When the complex formed by lithium at the gallium position and phosphorus at the nitrogen position (LiGa–PN) in wurtzite gallium(III) nitride (charge -1, spin 1/2, about C3v symmetry) is calculated with r²SCAN on HSE06 geometries, the net unpaired spin on all gallium atoms combined is 0.05 electrons, the net unpaired spin on all lithium atoms combined is 0.04 electrons, the net unpaired spin on all nitrogen atoms combined is 0.43 electrons and the net unpaired spin on all phosphorus atoms combined is 0.47 electrons.